First-principles data

At the B2GP-PLYP-D3(BJ)//ωB97X-D3(BJ) level, the gas-phase dissociative electron attachment e⁻ + Ir(NMe2)3 → Ir(NMe2)2⁻ + NMe2 (remark: not checked against measurements) shows a 0 K thermochemical limit for the reaction of 2.03 eV.

According to DFT-HSE06, charge-compensated Cr-doped tetragonal HfO2 (P42/nmc) with Cr on 12.5% of cation sites and vacancies on 3.12% of O sites (stress-free, Hf28Cr4O62 SQS supercell, one configuration) (remark: not checked against measurements; the tetragonal cell is distorted, and is tetragonal only on average) has a shortest pseudocubic lattice parameter of 5.040 Å, an intermediate axis length of the pseudocubic unit cell of 5.079 Å and a longest edge of the pseudocubic cell of 5.127 Å.

According to HSE06 on r2SCAN+rVV10 geometries, tetragonal (P42/nmc) HfO2 with Al on 3.12% of the cation sites, Gd on 3.12% of the cation sites and compensating vacancies on 1.56% of the O sites (stress-free, one quasi-random Hf30AlGdO63 cell) (remark: not checked against measurements; the tetragonal cell is distorted, and is tetragonal only on average; 4f levels left out) has an E_HOMO − E_HOMO(polar Pca2_1 phase), anion-aligned of -0.07 eV and an E_CBM − E_CBM(polar Pca21 phase), aligned at the anions of 0.64 eV.

According to optB88-vdW//rev-vdW-DF2, the reaction Ti(CH3)(NH2)Cl3* → Ti(CH3)(NH)Cl3* + H* on N/Ti-terminated TiN(100) (remark: the same calculation in rev-vdW-DF2 missed its lab check) has a transition-state energy relative to the adsorbed reactant of 1.41 eV.

At the HSE06-D3(BJ)//r2SCAN+rVV10 level, the reaction SnH2* → Sn* + H2(g) (elimination from an adsorbed fragment; the group's H leaves with one of its own H atoms) bridging the two atoms of one dimer (Ge and Ge) on Ge-terminated Si(001)-(2×1), clean apart from the reaction site, with Ge as the top atomic layer (A = 2.36 nm² per surface cell) (remark: not checked against measurements; the surface rearranged as it relaxed) shows an activation barrier from the start of the path of 0.91 eV and an E_a,rev (from adsorbed products) of 0.70 eV.

At the DFT (LDA) level, monoclinic (P21/c) Hf0.5Zr0.5O2 with Al on 12.5% of the cation sites, Si on 6.25% of the cation sites and compensating vacancies on 3.12% of the O sites (stress-free, one quasi-random Hf13Zr13Al4Si2O62 cell) (remark: not checked against measurements) shows a shortest pseudocubic lattice parameter of 5.038 Å, an intermediate axis length of the pseudocubic unit cell of 5.075 Å and a longest edge of the pseudocubic cell of 5.254 Å.

At the LAK on r2SCAN geometries level, an O atom (bonded to 1 Ga and 2 Zn; 2.97 Å from the defect) at an O vacancy holding two H (charge 0; as two H on metals; the missing O was bonded to 1 Ga and 3 Zn; nearest metals Zn at 1.6 Å, Ga at 1.9 Å, Zn at 1.9 Å, Zn at 3.0 Å and Zn at 3.2 Å) in amorphous oxide of Ga and Zn in the atomic ratio 1:2 (remark: such values missed their lab check; a learned potential made the glass; the sign means little, as η is near 1) shows a C_Q(¹⁷O) of 4.38 MHz.

At the HSE06 on r2SCAN geometries level, an O atom (bonded to 3 In and 1 Ga at 1.94 to 2.44 Å) in amorphous oxide of In and Ga in the atomic ratio 2:1 (non-defective cell, melt-quench realization 2) (remark: such values missed their lab check; a learned potential made the glass) shows a C_Q(¹⁷O) of 3.61 MHz.